DFT results

## crystalline ZnCl2 (Pna21), etch reaction ZnCl2(s) + 2 NMe3(g) → ZnCl2(NMe3)2(g)
RPBE//r²SCAN+rVV10 results
remark: only r2SCAN+rVV10 has a lab check's verdict
ΔE_rxn per atom removed (overall reaction): -0.49 eV

## InP, As replacing In (As_In), zero net charge
r2SCAN results
shortest As–P distance around As (×4): 2.55 angstrom
stretching force constant between arsenic and each of its 4 nearest phosphorus atoms: 2.7 eV/Å²

## bare NiAl(110), O atom (bonded to C; one of 4 alike) of intact adsorbed Mo(CO)6, coverage 1.08 per nm²
RPBE ΔSCF on r²SCAN+rVV10 geometries results
remark: its lab check passed, but had no case like this; at best metastable, as a reacted form is lower
BE(O 1s) relative to the Fermi edge with single-line experimental calibration: 532.66 eV

## zinc-blende SiGe (F-43m, cubic), Fe in an interstitial position (Fe_i), an ordered alloy, charge 0, spin 1, about Td symmetry, nucleus: Ge with 4 Si at 2.39 to 2.42 Å and 1 Fe at 2.80 Å, 2.8 Å from the atom with the most spin, mean of 6 alike
PBEsol on HSE06 geometries results
remark: the isotropic part lacks core polarization
⁷³Ge isotropic HF parameter a: -5.17 MHz
⁷³Ge axial hyperfine parameter b (defined by A∥ = a + 2b): 0.29 MHz

## RuAl (Pm-3m, cubic), randomly placed Al atoms on Ru sites, 6% of Ru sites, equivalent to 2.8 per 100 total lattice sites
PBEsol results
Fermi-level DOS per atom: 0.71 states/(eV atom)

## one antimony atom on an unsupported 1H-phase MoTe2 monolayer with one tellurium vacancy on the upper side, where the adatom comes to rest from above, 2D periodic sheet model with 62 atoms
HSE06+rVV10 on r²SCAN+rVV10 geometries results
highest occupied level relative to vacuum on the atom side: -5.34 eV
bottom empty electronic level, measured from the vacuum level on the side where the atom sits: -4.84 eV

## bare Cu(111) surface, MoCl5 adsorbed on a full inhibitor layer of acetic acid (bound by AcOH → C2H3O2* + ½ H2; 6.7 per nm²), less one molecule per cell,, 1.48 nm² supercell, gas pressure 10 Pa
transition-state theory on optB88-vdW//r²SCAN+rVV10 results
remark: not checked against measurements; it binds more strongly between the inhibitors; the adsorbed precursor is ionized, so this holds only at about one per cell; with estimated vibrations
common logarithm of the fraction of sites occupied by the intact molecule at equilibrium at 400 °C, disregarding reactions: -3.7

## slab model of the orthorhombic Pca21 Hf0.5Zr0.5O2 (100) surface (free-standing, 6 cation layers), P along c, Hf and Zr ordered on alternate planes, 2 NH substituted for as many O per 26 Å² on each face
r²SCAN+rVV10 results
remark: not checked against measurements
projection of the mid-slab polar displacement onto its bulk direction, normalized by the bulk magnitude: 93 %
magnitude of the in-plane cation–anion polar displacement at the film center: 0.268 angstrom
polar shift of the cation sublattice against the anion sublattice at the slab center, toward the positive face: 0.006 angstrom

## COH(a) → CO(a) + H(a) on the Ir(111) facet
harmonic transition-state theory on optB88-vdW//rev-vdW-DF2 results
remark: the same calculation in rev-vdW-DF2 missed its lab check on barriers
log10 kf(200 °C) in s⁻¹: 2.5
log10 kf(300 °C) in s⁻¹: 4.3
log10 kf(400 °C) in s⁻¹: 5.6
base-10 logarithm of the per-site reverse rate constant in s⁻¹ at 300 °C and unit coverages: -4.0

## ion-pair production in the gas phase (e + TaCl3(OH) → TaCl2(OH)⁺ + Cl⁻ + e)
r²SCAN-D4//ωB97X-D3(BJ) results
remark: not checked against measurements
0 K thermochemical threshold energy: 7.90 eV

## clean Si0.25Ge0.75(001)-2×1, reaction GeH4(g) → GeH3* + H* (dissociative adsorption) at the two atoms of one dimer (bare Si and bare Si), 2.51 nm² cell
transition-state theory on RPBE//r²SCAN+rVV10 results
remark: r2SCAN+rVV10 missed its lab check on barriers; one random arrangement of the alloy
log rate (base 10, s⁻¹ per free site) with the gas at 1 Torr as the initial state, at 300 °C: -1.2
log rate (base 10, s⁻¹ per free site) with the gas at 1 Torr as the initial state, at 400 °C: -0.6
log rate (base 10, s⁻¹ per free site) with the gas at 1 Torr as the initial state, at 500 °C: -0.1

## NHNH(a) → NHN(a) + H(a) on the W(110) facet
rev-vdW-DF2 results
remark: not checked against measurements
reaction energy with each species adsorbed separately: -0.49 eV

## InGaZnO4 in the amorphous state, O atom (bonded to 1 In and 2 Ga; 2.85 Å from the defect) at interstitial H (charge -1; as H on metal; nearest metals In at 1.8 Å, In at 2.0 Å, Ga at 3.0 Å, Ga at 3.0 Å and In at 3.1 Å)
LAK on r²SCAN geometries results
remark: such values missed their lab check; a learned potential made the glass; usually not the lowest form at this charge; includes a lasting rearrangement of the glass
¹⁷O quadrupolar coupling constant C_Q: 4.90 MHz

## gas-phase dissociative ionization e⁻ + SnCl2(OMe) → SnCl(OMe) + Cl⁺ + 2 e⁻
B2GP-PLYP-D3(BJ)//ωB97X-D3(BJ) results
remark: not checked against measurements
0 K thermochemical threshold energy: 14.57 eV

## β-Si3N4(10-10) (NH2: 4.5 nm⁻², NH: 4.5 nm⁻²), band of the Si-N stretch of NH2 bonded to Si (mixed with the motion of the slab's own bonds; 3 modes per cell), cell area 1.3 nm²
HSE06-D3(BJ) results
remark: not checked against measurements
per-cell infrared absorption intensity for light polarized normal to the surface: 230 km/mol

## reaction Al(N(CH3)2)(hfac)* → Al(hfac)* + N(CH3)2* on Al-terminated θ-CuAl2(001), hfac: hexafluoroacetylacetonate
harmonic transition-state theory on RPBE//rev-vdW-DF2 results
remark: the barrier may be far too high, as the path may not begin at the reactant's lowest pose
log10 kf(200 °C) in s⁻¹: -1.7
log10 kf(300 °C) in s⁻¹: 0.9
log10 kf(400 °C) in s⁻¹: 2.8
base-10 logarithm of the per-site reverse rate constant in s⁻¹ at 300 °C and unit coverages: 10.2